First-principles data

- CrCl<sub>2</sub> (R-3), transition: Néel: r2SCAN+U fit to orders Curie-Weiss temperature from energy mapping -326 K; vs expt.: CrCl2 (Pnnm): Curie-Weiss temperature -149 K (magnetic susceptibility)
- RhCdH (P4/mmm): r2SCAN meta-GGA magnetic moment 0.00 μB/atom